{"formula": "Fe1 O1", "sg": "No. 14", "lab value": "Fe1 O1 (Fm-3m): density 5900 kg/m³ (293 K)", "xc": "r2SCAN+U", "mass per unit volume [g/cc]": 5.79}
{"formula": "delafossite YCuO₂", "sg": "No. 166", "xc": "DFT-r2SCAN", "mass per unit volume [g/cc]": 5.00, "formation energy with respect to competing phases [meV per atom]": 18, "atomization energy per atom [eV per atom]": 6.02}
{"formula": "K2MgCd7", "sg": "I4/mmm", "xc": "DFT-r2SCAN", "mass per unit volume [g/cc]": 5.21, "formation energy with respect to competing phases [meV per atom]": 41, "atomization energy per atom [eV per atom]": 1.16, "density of states at the Fermi energy [per eV per atom]": 0.33}
{"formula": "Cl6 Cs2 Mg1 Sc1", "sg": "No. 187", "xc": "r2SCAN+rVV10", "volume per atom [A^3/atom]": 27.7}
{"formula": "CuFeCl6", "sg": "P-1", "xc": "r2SCAN+U+rVV10", "volume per atom [A^3/atom]": 22.0}
{"formula": "Co1 La2", "sg": "No. 164", "xc": "DFT-r2SCAN", "mass per unit volume [g/cc]": 6.14, "atomization energy per atom [eV per atom]": 4.21, "density of states at the Fermi energy [per eV per atom]": 0.80}
{"formula": "(C₂H₃N)₂(Br₂)", "sg": "No. 12", "xc": "r2SCAN+rVV10", "E_form [eV per atom]": 0.00}
{"formula": "B3 Ru1", "sg": "No. 187", "xc": "isotropic Eliashberg theory in PBEsol", "isotropic Eliashberg T_c [K]": 3.5}
{"formula": "Au1 Lu1 Te2", "sg": "No. 33", "xc": "DFT-HSE06", "computed minimum vertical gap between the valence and conduction bands [eV]": 1.52}
{"formula": "BaPt3Zn5", "sg": "Cmcm", "xc": "r2SCAN+rVV10", "total magnetic moment per atom [μB per atom]": 0.00}
{"formula": "Ba2YbCl6", "sg": "P-3m1", "xc": "r2SCAN+rVV10", "mass per unit volume [g/cc]": 4.12, "formation energy with respect to competing phases [meV per atom]": 45, "atomization energy per atom [eV per atom]": 4.49}
{"formula": "Eu3 F4 S2", "sg": "No. 139", "xc": "DFT-PBE", "K_0 [GPa]": 78}